GaInSc5N7 (space group R3m) by GGA-PBEsol (remark: without LO-TO splitting) -> highest zone-center phonon 648 cm-1
PtV (space group P4/mmm), ε_biax = +3% in the (100) plane by vdW-DF2 (remark: without LO-TO splitting) -> highest zone-center phonon 158 cm-1
Zr2SiGeO8 (space group I-4m2) by r²SCAN (remark: without LO-TO splitting) -> highest zone-center phonon 974 cm-1
Al2Fe3Si (space group P4/mmm) by r²SCAN (remark: without LO-TO splitting) -> highest zone-center phonon 413 cm-1
Mg3HgS3Se (space group R3m) by B3LYP (remark: without LO-TO splitting) -> highest zone-center phonon 380 cm-1
Zr6CuIn (space group Pm-3) by PET-MAD-S 1.6 (machine-learned potential) (remark: without LO-TO splitting) -> highest zone-center phonon 207 cm-1
GaAlFe6Si4 (space group I4/mmm) by PET-MAD-S 1.6 (machine-learned potential) (remark: without LO-TO splitting) -> highest zone-center phonon 446 cm-1
HfSeH2 (space group R-3m), -2% biaxial strain in the (0001) plane by rVV10 (remark: without LO-TO splitting) -> highest zone-center phonon 1394 cm-1
famatinite-type In3GaAs4 (space group I-42m) by PET-OMAD-S (machine-learned potential) (remark: without LO-TO splitting) -> highest zone-center phonon 237 cm-1
Sc3SeTe2 (space group Immm) by LDA (remark: without LO-TO splitting) -> highest zone-center phonon 285 cm-1
monoclinic WO3 (space group P21/c), -1% uniaxial strain along [100] by r²SCAN (remark: doubtful: the cell's symmetry or starting geometry may have kept it from a lower structure; without LO-TO splitting) -> highest zone-center phonon 1078 cm-1
Zr2CdN (space group R3m) by GGA-PBEsol (remark: without LO-TO splitting) -> highest zone-center phonon 535 cm-1